When the reaction O-H* + ZrCp(NMe2)3 → O-Zr(C5H5)(NMe2)2* + HNMe2 (first ligand exchange) on hydroxyl-terminated β-Ga2O3(010), 5.8 terminal OH and 5.8 bridging OH per nm² (1.37 nm² slab cell) is calculated with r2SCAN+rVV10, the d(H–N) at the TS (bond formed) is 1.43 angstrom, the d(Zr–O) at the TS (bond formed) is 2.38 angstrom, the d(O–H) at the TS (bond cleaved) is 1.11 angstrom, the d(Zr–N) at the TS (bond cleaved) is 2.25 angstrom and the lower bound on ν‡ (imaginary mode, absolute value) is 325 cm-1.
When the reaction O-H* + Ta(NMe2)5 → O-Ta(NMe2)4* + HNMe2 (first ligand exchange) on hydroxylated monoclinic ZrO2(001) with 7.5 bridging OH/nm² (1.07 nm² slab cell) is calculated with r2SCAN+rVV10 (remark: crowded by its periodic images), the d(H–N) at the TS (bond formed) is 1.60 angstrom, the d(Ta–O) at the TS (bond formed) is 2.50 angstrom, the d(O–H) at the TS (bond cleaved) is 1.06 angstrom, the d(Ta–N) at the TS (bond cleaved) is 2.19 angstrom and the lower bound on ν‡ (imaginary mode, absolute value) is 59 cm-1.